Q: What does DFT-PBEsol give for gamma-silicon nitride (remark: doubtful)?
A: The mh* (harmonic average over directions) is 0.764 m_e.